| Formula | Symmetry | Theory | Formation enthalpy [eV/atom] | expt. |
|---|---|---|---|---|
| Sr11GaSb9 | Iba2 | r2SCAN+rVV10 | -1.22 | - |
| Au3Sn4SiP6 | I-42m, no. 121 | r2SCAN+rVV10 | -0.07 | - |
| Lu2Be2CoGaO8 | P21/c, no. 14 | DFT (r2SCAN) | -2.82 | - |
| VCrAlB2 | Cmcm | DFT (PBEsol) | -0.56 | - |
| gallium antimonide | - | hybrid DFT (HSE06) | -0.25 | formation enthalpy = -43.9 kJ/mol (zincblende, 300 K) |
| Mg13GeO12 | R-3m, no. 166 | DFT (r2SCAN) | -2.73 | - |
| Sn2Te3 | R-3m, no. 166 | rev-vdW-DF2 | -0.21 | - |
| Mn2Fe3Rh3 | P-4m2, no. 115 | DFT (r2SCAN) | -0.22 | - |
| Au3Sn | Pm-3m, no. 221 | DFT (r2SCAN) | 0.04 | - |
| LiCa2In | Fm-3m, no. 225 | DFT (r2SCAN) | -0.39 | - |
| HfTaCP | P-6m2, no. 187 | DFT (PBEsol) | -1.05 | - |
| Fe6WO12 | R-3, no. 148 | DFT (r2SCAN) | -1.75 | - |
| LiRu2Ir2Pd | P4/mmm, no. 123 | DFT (r2SCAN) | 0.06 | - |
| LiIn4Se5 | I4/m, no. 87 | DFT (r2SCAN) | -0.73 | - |
| Tc2OsC | P-6m2, no. 187 | DFT (r2SCAN) | -0.07 | - |
| rhombohedral BaCeO3 | R-3c | DFT (r2SCAN) | -3.42 | BaCeO3 (perovskite, Pnma): formation enthalpy = -1688.6 kJ/mol (powder, 298 K, solution calorimetry) |
| V2Si2O7 | P-31m, no. 162 | r2SCAN+U | -2.83 | - |
| LuCuO2 | P63/mmc, no. 194 | r2SCAN+U | -2.66 | - |
| ScZrTe6 | Pm, no. 6 | r2SCAN+D4 | -0.82 | - |
| fluorite TiO2 | Fm-3m | DFT (r2SCAN) | -3.04 | TiO2 (phase not stated): formation enthalpy = -938.7 kJ/mol, or -3.243 eV/atom (298 K) |
| Sc5GaS4 | I4/m, no. 87 | DFT (r2SCAN) | -1.83 | - |
| CaNiCo2O6 | Cm, no. 8 | DFT (r2SCAN) | -1.69 | - |
| D019 Ti3In | - | DFT (r2SCAN) | -0.18 | - |
| CsHgScTeSe2 | Cmcm, no. 63 | HSEsol | -1.21 | - |
| K6NaMg7H8F13 | Cm, no. 8 | DFT (r2SCAN) | -2.35 | - |
| Zr4Ni4GaGe2As | I-42m, no. 121 | DFT (r2SCAN) | -0.86 | - |
| CuFeS2 | I-42d | DFT (r2SCAN) | -0.54 | formation enthalpy = -0.505 eV/atom (chalcopyrite, 298.15 K) |
| CsScBr4 | P21/c, no. 14 | hybrid DFT (HSE06) | -1.97 | - |
| YCo4Sn3Sb9 | R3, no. 146 | DFT (r2SCAN) | -0.19 | - |
| TlIn5P6 | P31m | r2SCAN+rVV10 | -0.26 | - |
| LaIr2 | Fd-3m | DFT (r2SCAN) | -0.78 | - |
| Sr2Mg2CrH8 | R-3m, no. 166 | r2SCAN+rVV10 | -0.31 | - |